Calculated properties

| Crystal | Case | Method | Remark | Result |
|---|---|---|---|---|
| bcc W(110) with a flat, clean surface | 114 Å² surface cell | PBEsol+SOC + Boltzmann transport | the same calculation in r2SCAN missed its lab check | surface diffuseness 1 − p (0 = fully specular) 0.067; (ρ_film − ρ0)·t/2 for a thick film with two identical surfaces, averaged over current directions 1.06 μΩ cm nm; resistivity size-effect coefficient per surface, Δρ × t, thick-film limit, transport along [001] 0.53 μΩ cm nm; resistivity size-effect coefficient per surface, Δρ × t, thick-film limit, transport along [1-10] 1.59 μΩ cm nm; unrelaxed 1 − p, with p the Fuchs specularity parameter (0 for specular reflection) 0.074; thickness-normalized surface resistivity contribution, Δρ·t per surface, thick film, hypothetical perfectly diffuse surface 15.76 μΩ cm nm |
| fcc Cu(111) with one substitutional Si atom per cell in its top layer | surface area per cell: 89 Å² | r²SCAN + Boltzmann transport | this method missed its lab check | surface diffuseness 1 − p (0 = fully specular) 0.452; dρ/d(1/t) per surface in the thick-film limit 5.27 μΩ cm nm; σ_diff per defect 22.4 Å²; Δ(ρd) at 1 defect/nm², relative to the clean surface 2.61 μΩ cm nm |
| hcp Ru(11-20) with a flat, clean surface | surface area per cell: 80 Å² | r²SCAN + Boltzmann transport | this method missed its lab check | surface diffuseness 1 − p (0 = fully specular) 0.628; (ρ_film − ρ0)·t/2 for a thick film with two identical surfaces, averaged over current directions 4.84 μΩ cm nm; resistivity size-effect coefficient per surface, Δρ × t, thick-film limit, transport along [0001] 2.55 μΩ cm nm; resistivity size-effect coefficient per surface, Δρ × t, thick-film limit, transport along [1-100] 7.12 μΩ cm nm; unrelaxed 1 − p, with p the Fuchs specularity parameter (0 for specular reflection) 0.643; thickness-normalized surface resistivity contribution, Δρ·t per surface, thick film, hypothetical perfectly diffuse surface 7.70 μΩ cm nm |
| Si-terminated fluorite NiSi2(111) under a thin melt-quenched SiO2 layer | adlayer density 40 atoms/nm², ensemble average of 2 samples, crystal truncated with its outer layer 0.78 Å above the (Ni) layer directly beneath, 2D cell area 151 Å² | LAK + Boltzmann transport | the same calculation in r2SCAN missed its lab check on pure metals; a learned potential made the layer | surface diffuseness 1 − p (0 = fully specular) 0.723; dρ/d(1/t) per surface in the thick-film limit 22.64 μΩ cm nm |
| clean, flat fcc Ir(110) surface | primitive surface unit cell | r²SCAN + Boltzmann transport | this method missed its lab check | surface diffuseness 1 − p (0 = fully specular) 0.481; (ρ_film − ρ0)·t/2 for a thick film with two identical surfaces, averaged over current directions 3.36 μΩ cm nm; resistivity size-effect coefficient per surface, Δρ × t, thick-film limit, transport along [1-10] 2.40 μΩ cm nm; resistivity size-effect coefficient per surface, Δρ × t, thick-film limit, transport along [001] 4.32 μΩ cm nm; unrelaxed 1 − p, with p the Fuchs specularity parameter (0 for specular reflection) 0.466; thickness-normalized surface resistivity contribution, Δρ·t per surface, thick film, hypothetical perfectly diffuse surface 6.99 μΩ cm nm |
| bcc tungsten with its (110) face coated by a thin layer of melt-quenched SiC | layer atom density 44 per nm², sample mean (N = 2), simulation cell area 114 Å² | PBEsol+SOC + Boltzmann transport | the same calculation in r2SCAN missed its lab check; a learned potential made the layer | surface diffuseness 1 − p (0 = fully specular) 0.709; (ρ_film − ρ0)·t/2 for a thick film with two identical surfaces, averaged over current directions 11.18 μΩ cm nm; resistivity size-effect coefficient per surface, Δρ × t, thick-film limit, transport along [001] 13.29 μΩ cm nm; resistivity size-effect coefficient per surface, Δρ × t, thick-film limit, transport along [1-10] 9.06 μΩ cm nm |
| bcc Mo(211) with 4.1 Cl atoms per nm², deposited at random and annealed | mean of 2 samples, 146 Å² surface cell | PBEsol + Boltzmann transport | the same calculation in r2SCAN missed its lab check; the samples are probably one ordered structure | surface diffuseness 1 − p (0 = fully specular) 0.672; (ρ_film − ρ0)·t/2 for a thick film with two identical surfaces, averaged over current directions 7.49 μΩ cm nm; resistivity size-effect coefficient per surface, Δρ × t, thick-film limit, transport along [1-1-1] 6.76 μΩ cm nm; resistivity size-effect coefficient per surface, Δρ × t, thick-film limit, transport along [01-1] 8.21 μΩ cm nm |
| MnP-type NiSi with a smooth, uncontaminated (010) surface | primitive surface unit cell | PBEsol + Boltzmann transport | the same calculation in r2SCAN missed its lab check on pure metals | surface diffuseness 1 − p (0 = fully specular) 0.366; (ρ_film − ρ0)·t/2 for a thick film with two identical surfaces, averaged over current directions 7.95 μΩ cm nm; resistivity size-effect coefficient per surface, Δρ × t, thick-film limit, transport along [100] 5.36 μΩ cm nm; resistivity size-effect coefficient per surface, Δρ × t, thick-film limit, transport along [001] 10.54 μΩ cm nm; unrelaxed 1 − p, with p the Fuchs specularity parameter (0 for specular reflection) 0.319; thickness-normalized surface resistivity contribution, Δρ·t per surface, thick film, hypothetical perfectly diffuse surface 21.74 μΩ cm nm |
| C54 TiSi2(001) with one adsorbed S atom per cell | 157 Å² surface cell, with a the shortest axis and c the longest | r²SCAN + Boltzmann transport | this method missed its lab check on pure metals; the bare face reconstructs in this cell | surface diffuseness 1 − p (0 = fully specular) 0.547; (ρ_film − ρ0)·t/2 for a thick film with two identical surfaces, averaged over current directions 8.99 μΩ cm nm; resistivity size-effect coefficient per surface, Δρ × t, thick-film limit, transport along [100] 9.43 μΩ cm nm; resistivity size-effect coefficient per surface, Δρ × t, thick-film limit, transport along [010] 8.55 μΩ cm nm; σ_diff per defect 44.7 Å²; Δ(ρd) at 1 defect/nm², relative to the clean surface 7.34 μΩ cm nm |
| Al-terminated CsCl-type NiAl(111) under a thin melt-quenched SiO2 layer | layer atom density 40 per nm², sample mean (N = 2), simulation cell area 128 Å² | r²SCAN + Boltzmann transport | this method missed its lab check on pure metals; a learned potential made the layer | surface diffuseness 1 − p (0 = fully specular) 0.852; dρ/d(1/t) per surface in the thick-film limit 13.45 μΩ cm nm |
| CsCl-type IrAl(110) with one adsorbed C atom per cell | 101 Å² surface cell | r²SCAN + Boltzmann transport | this method missed its lab check on pure metals; a wider cell would probably scatter more | surface diffuseness 1 − p (0 = fully specular) 0.322; (ρ_film − ρ0)·t/2 for a thick film with two identical surfaces, averaged over current directions 14.01 μΩ cm nm; resistivity size-effect coefficient per surface, Δρ × t, thick-film limit, transport along [001] 9.80 μΩ cm nm; resistivity size-effect coefficient per surface, Δρ × t, thick-film limit, transport along [1-10] 18.07 μΩ cm nm; σ_diff per defect 7.5 Å²; Δ(ρd) at 1 defect/nm², relative to the clean surface 3.27 μΩ cm nm |
| MnP-type NiSi(010) under a monolayer of hexagonal BN | surface area per cell: 114 Å² | LAK + Boltzmann transport | the same calculation in r2SCAN missed its lab check on pure metals | surface diffuseness 1 − p (0 = fully specular) 0.399; (ρ_film − ρ0)·t/2 for a thick film with two identical surfaces, averaged over current directions 8.68 μΩ cm nm; resistivity size-effect coefficient per surface, Δρ × t, thick-film limit, transport along [100] 4.95 μΩ cm nm; resistivity size-effect coefficient per surface, Δρ × t, thick-film limit, transport along [001] 12.42 μΩ cm nm |
| fcc Rh(100) surface with 1 ML of H adsorbed in a (1×1) structure | primitive surface unit cell | LAK + Boltzmann transport | the same calculation in r2SCAN missed its lab check; the layer's order was imposed; the layer has no moiré or disorder to scatter from | surface diffuseness 1 − p (0 = fully specular) 0.353; dρ/d(1/t) per surface in the thick-film limit 2.33 μΩ cm nm |
| Pnma Ru2Si(010) with a flat, clean surface | primitive surface unit cell | LAK + Boltzmann transport | the same calculation in r2SCAN missed its lab check on pure metals | surface diffuseness 1 − p (0 = fully specular) 0.456; (ρ_film − ρ0)·t/2 for a thick film with two identical surfaces, averaged over current directions 17.68 μΩ cm nm; resistivity size-effect coefficient per surface, Δρ × t, thick-film limit, transport along [100] 15.56 μΩ cm nm; resistivity size-effect coefficient per surface, Δρ × t, thick-film limit, transport along [001] 19.71 μΩ cm nm; unrelaxed 1 − p, with p the Fuchs specularity parameter (0 for specular reflection) 0.464; thickness-normalized surface resistivity contribution, Δρ·t per surface, thick film, hypothetical perfectly diffuse surface 38.81 μΩ cm nm |
| fluorite AuAl2(110) with one adsorbed C atom per cell | 153 Å² surface cell | PBEsol + Boltzmann transport | the same calculation in r2SCAN missed its lab check on pure metals; the bare face reconstructs in this cell | surface diffuseness 1 − p (0 = fully specular) 0.767; (ρ_film − ρ0)·t/2 for a thick film with two identical surfaces, averaged over current directions 13.48 μΩ cm nm; resistivity size-effect coefficient per surface, Δρ × t, thick-film limit, transport along [1-10] 13.91 μΩ cm nm; resistivity size-effect coefficient per surface, Δρ × t, thick-film limit, transport along [001] 13.07 μΩ cm nm; σ_diff per defect 73.5 Å²; Δ(ρd) at 1 defect/nm², relative to the clean surface 12.91 μΩ cm nm |
| D022 Al3Hf(112) with a flat, clean surface | primitive surface unit cell | r²SCAN + Boltzmann transport | this method missed its lab check on pure metals | surface diffuseness 1 − p (0 = fully specular) 0.702; (ρ_film − ρ0)·t/2 for a thick film with two identical surfaces, averaged over current directions 18.60 μΩ cm nm; resistivity size-effect coefficient per surface, Δρ × t, thick-film limit, transport along [11-1] 19.98 μΩ cm nm; resistivity size-effect coefficient per surface, Δρ × t, thick-film limit, transport along [1-10] 17.20 μΩ cm nm; unrelaxed 1 − p, with p the Fuchs specularity parameter (0 for specular reflection) 0.696; thickness-normalized surface resistivity contribution, Δρ·t per surface, thick film, hypothetical perfectly diffuse surface 26.51 μΩ cm nm |